Computed values

Calculations on Rb2VCl3F (Immm) with r2SCAN (remark: not the ground state) yield a harmonic average of the effective mass of holes over crystal directions of 2.614 m_e and a largest local spin magnetic moment μ_spin of 2.410 μ_B.

With r2SCAN+SOC, we obtain for Hf5Ru4Zn (P4/mmm) a DOS near EF (about ±0.2 eV) of 0.175 states/eV per atom.

Calculations on a Ta-for-W substitution in K2WO3S (P-1) (1 out of 4) with ωB97X yield a computed energy gap between occupied and unoccupied states of 7.504 eV, a M_tot per cell of 1 μ_B and a largest local spin magnetic moment μ_spin of 0.377 μ_B.

Calculations on a BaSr4Ca8(110) slab (C2/m) (15.5-Å-thick slab) with HISS (remark: doubtful: it includes the strain energy of another functional's geometry) yield a surface energy γ of 0.47 J/m^2.

Calculations on V substituting for Hf in HfFe4Al (F-43m) (1 in 4) with r2SCAN+rVV10 (remark: doubtful) yield a ΔE_sub of 0.52 eV.

Calculations on Zn3Al2Zr3N8 (Cm) with HSE06 yield a computed largest eigenvalue gap in the neighborhood of the Fermi level of 2.814 eV and a computed energy gap between occupied and unoccupied states of 2.814 eV.

Calculations on a Zr4InC2S(11-20) slab (P-6m2) (5.0-Å-thick slab) with HISS yield a computed band gap of 0.00 eV.

With HSE06, we obtain for a S-for-N substitution (next to 2 Hf, 2 Ta and 2 Zr) in HfZr3Ta2N6 (Cm) (1 out of 18) (remark: doubtful: it includes the strain energy of another functional's geometry) a ΔE_sub of 2.73 eV.